## amorphous In-Ga-Zn oxide (In:Ga:Zn = 2:1:1), In atom (with a share of the trapped electrons; neighbours O at 2.11, 2.13 and 2.31 Å; nearest metal In at 2.95 Å; 3.27 Å from the defect) at interstitial H (charge -1; as a hydroxyl; nearest metals In at 2.4 Å, In at 2.6 Å, Zn at 2.6 Å, In at 2.6 Å and In at 3.3 Å)
LAK on r2SCAN geometries results
remark: such values missed their lab check, which had only other elements; a learned potential made the glass; it may ionize in a larger cell; metals trap two of the electrons, and in HSE06 such forms are almost never as stable as charge +1
nuclear quadrupole interaction constant C_Q(¹¹⁵In): 298 MHz
asymmetry parameter η of the electric field gradient tensor: 0.60

## amorphous In-Zn mixed oxide with a molar In-to-Zn ratio of 1:1, In atom (bonded to 5 O and 1 H; to 6 O without the defect; 2.20 Å from the defect) at interstitial H (charge -1; as H on metal; nearest metals Zn at 1.7 Å, Zn at 1.8 Å, In at 2.2 Å, Zn at 3.3 Å and Zn at 3.3 Å)
HSE06 on r2SCAN geometries results
remark: such values missed their lab check, which had only other elements; a learned potential made the glass; usually not the lowest form at this charge; includes a lasting rearrangement of the glass
nuclear quadrupole interaction constant C_Q(¹¹⁵In): 63 MHz

## InGaZnO4 (amorphous, quench rate = 3 K/ps), In atom (bonded to 5 O at 2.07 to 2.17 Å), defect-free, quenched sample 7
HSE06 on r2SCAN geometries results
remark: such values missed their lab check, which had only other elements; a learned potential made the glass
nuclear quadrupole interaction constant C_Q(¹¹⁵In): -146 MHz

## a-InGaZnO (In:Ga:Zn = 1:1:2), In atom (bonded to 6 O at 2.06 to 2.29 Å), defect-free, quenched sample 4
LAK on r2SCAN geometries results
remark: such values missed their lab check, which had only other elements; a learned potential made the glass
nuclear quadrupole interaction constant C_Q(¹¹⁵In): 164 MHz

## amorphous In-Ga mixed oxide with a molar In-to-Ga ratio of 3:1, In atom (bonded to 6 O; 2.56 Å from the defect) at an O vacancy (charge +2; the missing O was bonded to 4 In and 1 Ga; nearest metals Ga at 2.2 Å, In at 2.2 Å, In at 2.4 Å, In at 2.5 Å and In at 2.6 Å)
LAK on r2SCAN geometries results
remark: such values missed their lab check, which had only other elements; a learned potential made the glass; includes a lasting rearrangement of the glass
nuclear quadrupole interaction constant C_Q(¹¹⁵In): -201 MHz

## a-InGaZnO (In:Ga:Zn = 1:1:4), In atom (bonded to 5 O; 3.40 Å from the defect) at an O vacancy holding two H (charge +2; as one H on metal and a hydroxyl; the missing O was bonded to 1 In and 3 Zn; nearest metals Zn at 1.9 Å, Zn at 2.0 Å, Zn at 2.4 Å, In at 2.6 Å and Ga at 3.1 Å)
HSE06 on r2SCAN geometries results
remark: such values missed their lab check, which had only other elements; a learned potential made the glass
nuclear quadrupole interaction constant C_Q(¹¹⁵In): -291 MHz

## In2O3 in the amorphous phase, In atom (bonded to 5 O at 2.06 to 2.20 Å), defect-free, quenched sample 3
DFT (r2SCAN) results
remark: such values missed their lab check, which had only other elements; a learned potential made the glass; the sign means little, as η is near 1
nuclear quadrupole interaction constant C_Q(¹¹⁵In): 147 MHz
asymmetry parameter η of the electric field gradient tensor: 0.95

## a-InGaZnO (In:Ga:Zn = 3:1:1), In atom (bonded to 6 O; 3.08 Å from the defect) at interstitial H (charge +1; as a hydroxyl; nearest metals Zn at 2.4 Å, In at 2.6 Å, Ga at 2.7 Å, In at 3.1 Å and In at 3.1 Å)
LAK on r2SCAN geometries results
remark: such values missed their lab check, which had only other elements; a learned potential made the glass
nuclear quadrupole interaction constant C_Q(¹¹⁵In): 269 MHz

## a-InGaZnO (In:Ga:Zn = 4:1:1), In atom (bonded to 5 O at 2.09 to 2.16 Å), defect-free, quenched sample 1
LAK on r2SCAN geometries results
remark: such values missed their lab check, which had only other elements; a learned potential made the glass
nuclear quadrupole interaction constant C_Q(¹¹⁵In): 174 MHz

## a-InGaZnO (In:Ga:Zn = 2:2:1), In atom (bonded to 5 O at 2.05 to 2.31 Å), defect-free, quenched sample 5
HSE06 on r2SCAN geometries results
remark: such values missed their lab check, which had only other elements; a learned potential made the glass
nuclear quadrupole interaction constant C_Q(¹¹⁵In): -354 MHz

## amorphous In-Ga mixed oxide with a molar In-to-Ga ratio of 1:1, In atom (bonded to 5 O; 3.58 Å from the defect) at an O vacancy (charge 0; the missing O was bonded to 3 Ga; nearest metals Ga at 1.5 Å, Ga at 1.7 Å, Ga at 2.5 Å, In at 3.0 Å and Ga at 3.3 Å)
LAK on r2SCAN geometries results
remark: such values missed their lab check, which had only other elements; a learned potential made the glass
nuclear quadrupole interaction constant C_Q(¹¹⁵In): 70 MHz

## a-InGaZnO (In:Ga:Zn = 10:1:1), In atom (bonded to 6 O; 2.52 Å from the defect) at an O vacancy holding two H (charge +2; as one H on metal and a hydroxyl; the missing O was bonded to 4 In; nearest metals In at 2.1 Å, In at 2.2 Å, In at 2.3 Å, In at 2.3 Å and In at 3.4 Å)
DFT (r2SCAN) results
remark: such values missed their lab check, which had only other elements; a learned potential made the glass
nuclear quadrupole interaction constant C_Q(¹¹⁵In): 273 MHz
asymmetry parameter η of the electric field gradient tensor: 0.62

## amorphous In-Zn mixed oxide with a molar In-to-Zn ratio of 2:1, In atom (bonded to 4 O and 1 H; to 5 O without the defect; 1.82 Å from the defect) at interstitial H (charge -1; as H on metal; nearest metals Zn at 1.7 Å, In at 1.8 Å, Zn at 3.0 Å, In at 3.2 Å and In at 3.3 Å)
HSE06 on r2SCAN geometries results
remark: such values missed their lab check, which had only other elements; a learned potential made the glass; usually not the lowest form at this charge
nuclear quadrupole interaction constant C_Q(¹¹⁵In): 186 MHz

## a-InGaZnO (In:Ga:Zn = 3:2:1), In atom (bonded to 6 O; 2.06 Å from the defect) at an O vacancy (charge +2; the missing O was bonded to 3 In and 1 Ga; nearest metals In at 2.1 Å, In at 2.5 Å, In at 2.5 Å, Ga at 2.8 Å and Ga at 3.7 Å)
LAK on r2SCAN geometries results
remark: such values missed their lab check, which had only other elements; a learned potential made the glass
nuclear quadrupole interaction constant C_Q(¹¹⁵In): -237 MHz

## a-InGaZnO (In:Ga:Zn = 5:1:3), In atom (bonded to 6 O; 3.20 Å from the defect) at an O vacancy holding one H (charge +1; as H on metal; the missing O was bonded to 2 In, 1 Ga and 1 Zn; nearest metals Ga at 2.0 Å, In at 2.3 Å, In at 2.5 Å, Zn at 2.5 Å and In at 3.4 Å)
HSE06 on r2SCAN geometries results
remark: such values missed their lab check, which had only other elements; a learned potential made the glass; the sign means little, as η is near 1
nuclear quadrupole interaction constant C_Q(¹¹⁵In): -95 MHz

## a-InGaZnO (In:Ga:Zn = 1:4:1), In atom (bonded to 4 O; to 5 O without the defect; 3.93 Å from the defect) at an O vacancy holding one H (charge -1; as H on metal; the missing O was bonded to 1 In and 2 Ga; nearest metals Ga at 1.7 Å, In at 1.8 Å, Ga at 2.3 Å, Ga at 3.2 Å and Ga at 3.3 Å)
DFT (r2SCAN) results
remark: such values missed their lab check, which had only other elements; a learned potential made the glass; metals trap two of the electrons, and in HSE06 such forms are almost never as stable as charge +1
nuclear quadrupole interaction constant C_Q(¹¹⁵In): 320 MHz
asymmetry parameter η of the electric field gradient tensor: 0.46

## a-InGaZnO (In:Ga:Zn = 1:3:2), In atom (bonded to 5 O; 3.45 Å from the defect) at an O vacancy (charge +2; the missing O was bonded to 1 In and 2 Ga; nearest metals Ga at 2.2 Å, In at 2.6 Å, Ga at 3.0 Å, Zn at 3.4 Å and In at 3.5 Å)
HSE06 on r2SCAN geometries results
remark: such values missed their lab check, which had only other elements; a learned potential made the glass; includes a lasting rearrangement of the glass
nuclear quadrupole interaction constant C_Q(¹¹⁵In): 254 MHz